Compound & Space group & System & Theory & Result \\
\hline
Ba₂Ta₂O₇ & Cmcm & - & r²SCAN for the defects, against the other code's G0W0 band edges & p-type doping limit above the G0W0 VBM 2.42 eV; n-type pinning energy below the G0W0 conduction band minimum 0.35 eV \\
TaMn3Ni12 & Im-3m & - & DFT (r2SCAN) & heat of formation -0.23 eV per atom \\
YRhSi₂ & Cmcm & - & DFT (r2SCAN) & heat of formation -0.99 eV per atom \\
CrB-type strontium monosilicide & Cmcm & - & r²SCAN+rVV10 & equilibrium crystal shape (ECS) elongation 1.18; equilibrium morphology flatness 1.21; proportion of the equilibrium particle surface occupied by the dominant facet type 65 %; Wulff-averaged surface energy 0.67 J/m²; formation energy E_f of 5 nm NPs -0.407 eV per atom; particle sphericity from the Wulff construction 0.86 \\
cesium tellurate (Cs₂TeO₄) & Pnma & (001) surface plane & r²SCAN+D3 & ionisation potential from a semi-local functional 5.83 eV; electron affinity at the semilocal level 2.04 eV \\
huntite-type yttrium gallium borate (011̄2) & R32 & - & DFT (r2SCAN) & surface energy per unit area 1.47 J/m² \\
CaPd₅Te & P4/mmm & - & DFT (r2SCAN) & crystallographic density D_x 9.15 g cm⁻³; ΔE vs. competing phases 70 meV per atom; atomisation energy per atom 4.03 eV per atom; D(E_F) 0.34 per eV per atom \\
CaWO4 & I41/a & - & G0W0@r²SCAN, before the exciton & calculated fundamental gap from G0W0 without electron–hole interaction 6.74 eV \\
SrGeSe₂ (001) & P2₁/c & - & DFT (r2SCAN) & surface energy per unit area 0.40 J/m² \\
Sn2Te3 & Pnma & - & DFT (r2SCAN) & compression modulus 18 GPa \\
NaMn₂N₃ & Cmc2₁ & - & DFT (r2SCAN) & compression modulus 121 GPa \\
Ag₂MgSiSe₂S₂ & C2 & - & DFT (r2SCAN) & mean atomic volume 23.3 A^3/atom \\